According to r²SCAN+rVV10, Sb-121 Mossbauer data on cubic erbium antimonide Er$_{4}$Sb$_{3}$ (space group I$\bar{4}$3d, cubic) has a Sb Mössbauer isomer shift with respect to InSb of 1.78 mm/s, a quadrupole coupling eQV_zz at the Sb site of -3.49 mm/s, a V$_{zz}$ at the Sb nucleus of 7.95 ×10²¹ V/m² and a Sb quadrupolar asymmetry parameter η$_{Q}$ of 0.00.
At the DFT-r2SCAN level, SrCaAu2 (space group Amm2) shows a real part ε$_{1}$ of the complex permittivity for 633 nm light of -5.2 and a dielectric loss factor ε″ at 633 nm wavelength of 6.5.